At the r²SCAN ΔSCF on r²SCAN+rVV10 geometries level, a surface Hf atom (bonded to 6 O, and to O of the adsorbate; 1.6 Å below the adsorbate-free surface's top heavy atom) beside reacted atomic O (turned into H2NO (with NH2 from the slab, on Hf)) on amine-functionalized monoclinic HfO2(001) bearing 3.8 bridging NH2 and 3.8 bridging OH groups per square nanometer (adsorbate coverage of 0.95 per nm²) (remark: its lab check passed, but had no case like this; the surface is metastable, as it has a lower form; its calibration, in a metal, may not carry over; other products may be lower; less sure for a transition metal in a compound) shows a binding energy Eb of the hafnium 4f7/2 level with respect to the vacuum level of the surface without adsorbates (calibrated to one measured line) of 20.78 eV. At the HSE06 ΔSCF on r²SCAN+rVV10 geometries level, a Hf atom (in C8H23HfN4; bonded to 4 N, and to C of the surface) of reacted Hf(NMe2)4 (split into C8H23HfN4 (on C) and H (on C)) on bare (100) face of diamond, reconstructed 2×1 with symmetric dimers (adsorbate coverage of 0.99 per nm²) (remark: its lab check passed, but had no case like this; its calibration, in a metal, may not carry over; other products may be lower; less sure for a transition metal in a compound) shows a binding energy Eb of the hafnium 4f7/2 level with respect to the vacuum level of the surface without adsorbates (calibrated to one measured line) of 20.58 eV. According to r²SCAN ΔSCF on r²SCAN+rVV10 geometries, a Hf atom (in C12H35HfN4; bonded to 4 N, and to O of the surface) of reacted Hf(NEtMe)4 (turned into C12H35HfN4 (with H3 from the slab, on O)) on fully oxygen-covered TiN(111), with the O adatoms extending the N sublattice and a third of them carrying H (adsorbate coverage of 0.62 per nm²) (remark: its lab check passed, but had no case like this; an idealized termination; its calibration, in a metal, may not carry over; other products may be lower; less sure for a transition metal in a compound) has a Hf 4f7/2 core-level binding energy relative to EF (calibrated against one experimental peak) of 17.13 eV. At the HSE06 ΔSCF on r²SCAN+rVV10 geometries level, a Hf atom (bonded to 4 I, and to 2 O of the surface) of intact adsorbed HfI4 on clean (101) face of TiO2 in the anatase structure (adsorbate coverage of 0.86 per nm²) (remark: its lab check passed, but had no case like this; its calibration, in a metal, may not carry over; less sure for a transition metal in a compound) shows a binding energy Eb of the hafnium 4f7/2 level with respect to the vacuum level of the surface without adsorbates (calibrated to one measured line) of 22.05 eV. According to r²SCAN ΔSCF on r²SCAN+rVV10 geometries, a Hf atom (in C8H26HfN4; bonded to 4 N, and to 2 O of the surface) of reacted Hf(NMe2)4 (turned into C8H26HfN4 (with H2 from the slab, on O)) on amorphous Ta2O5 with 4.7 OH per nm² (coverage 0.79 per nm²) (remark: its lab check passed, but had no case like this; one small patch, and a learned potential made the glass; the surface is metastable, as it has a lower form; its calibration, in a metal, may not carry over; other products may be lower; less sure for a transition metal in a compound) has a binding energy Eb of the hafnium 4f7/2 level with respect to the vacuum level of the surface without adsorbates (calibrated to one measured line) of 21.00 eV.